formula & space group & system & functional & remark & result \\
\hline
orthorhombic MoCo2B4 & Immm, No. 71 & - & LAK & not checked against measurements & AFS (sum of spin-up and spin-down) 20.8 Å⁻²; ⟨vF⟩ 4.63 ×10⁵ m/s; g(EF), electronic density of states per atom at the Fermi level 0.256 states/(eV atom) \\
Mo-doped Zn2SnO4 (P4122), 6.25% Mo_Zn, 1.5×10²¹ cm⁻³ & - & uncharged dopants in a regular array, each next to 6 oxygen atoms, r2SCAN lattice as before doping, SOC ignored & TASK on r²SCAN geometries & the same calculation in HSE06 missed its lab check & calculated change in Eg on adding as many electrons to the undoped host in jellium -0.055 eV; blue shift of the absorption edge of the undoped host at the same electron concentration in jellium 1.244 eV; conductivity effective mass of the undoped host with an equal electron concentration in jellium 0.481 m_e; unscreened plasma energy ħω_p of the undoped host at the same electron density in jellium 2.10 eV \\
bare AlN(10-10) surface & - & ordered monolayer of the phosphonic acid C12H11O3P (R-PO(OH)2 → RPO3H* + H*, R = biphenyl-4-yl, H* on a surface anion), grafting density 4.32 molecules/nm², 2 per simulation cell & rev-vdW-DF2 & this kind of calculation missed its lab check; such tilts were far too large; protons moved, so the layer isn't quite the equation's product; the molecules pull a cation off the surface, and may etch it & average tail tilt angle from the surface normal 16.5 ° \\
oxygen-vacancy–selenium complex near the interface of an amorphous Al2O3 film on amorphous InGaZnO4 & - & in the amorphous InGaZnO4, 0.2 Å away from interface 1 & r2SCAN & one site in one model; a lower structure may be missing; the passivant doesn't stay bonded at the defect; includes a wider rearrangement of the stack; its depth differs with its charge; not checked against measurements & passivation reaction energy (negative if exothermic) exchanging atoms with trigonal Se (Fermi level at mid-gap of amorphous InGaZnO4) -0.36 eV; ΔE for passivation by H2Se with H2 released, negative if exothermic, EF at mid-gap of a-InGaZnO4 -0.52 eV \\
Ni(iPr-amd)2* → Ni(CH3CH(CH3)NC(CH3)NC(CH3)CH3)(iPr-amd)* + H* on Al/Ni-terminated NiAl(110) in the presence of 7.3 preadsorbed CH3 per nm² & - & 1.64 nm² cell, iPr-amd: N,N'-diisopropylacetamidinate & harmonic transition-state theory on RPBE//rev-vdW-DF2 & may be too fast, as any rise to the separated fragments isn't counted; the reactant is unbound in this method, so this means little & log10 of the forward rate coefficient in s⁻¹ at 200 °C -4.5; log10 of the forward rate coefficient in s⁻¹ at 300 °C -1.6; log10 of the forward rate coefficient in s⁻¹ at 400 °C 0.4 \\
amorphous Al2O3 with a surface fluorine density of 7.2 nm⁻² & - & C atom (bonded to 2 C and F; one of 2 alike) of intact adsorbed hexafluorobutadiene, θ = 0.90 nm⁻² & r²SCAN on r²SCAN+rVV10 geometries & one small patch, and a learned potential made the glass; the surface is metastable, as it has a lower form & atoms-in-molecules (AIM) charge on C in the ground state 0.85 e; atoms-in-molecules (AIM) charge on C with the core vacancy present and its charge counted -0.54 e; Bader electron gain ΔN of the adsorbate in response to core ionization (overestimates the transferred charge) 0.06; highest minus lowest initial-state C 1s core-level shift (CLS) among like atoms 0.31 eV \\
α-cristobalite SiO2(101) with 4.9 single silanols per nm² & - & band of the skeletal bend at Si bonded to C and three O (mixed with the skeletal bend at C bonded to two C and Si; skeletal bend at CH bonded to two C; one mode per cell) at the reacting site after the step O-H* + SiPh(OMe)3 → O-SiPh(OMe)2* + MeOH, 1.6 nm² cell & r²SCAN+rVV10 & not checked against measurements; the product may have lower forms & infrared intensity I⊥ (per cell, field perpendicular to the surface plane) 0.2 km/mol \\
model 3 of an F-containing O vacancy near the interface of SiO2 on Si(001) & - & in the amorphous SiO2, 0.4 Å away from interface 1 & HISS & one site in one model; the passivant doesn't stay bonded at the defect; its rebonding leaves an atom further out short of a bond; its depth differs with its charge; not checked against measurements & energy change on passivation, with atoms exchanged with F2 molecules and the Fermi level at the centre of the silicon band gap (negative if energy is released) -3.98 eV; passivation energy with HF, releasing 1/2 H2 (negative if exothermic, Fermi level at Si midgap) -0.94 eV \\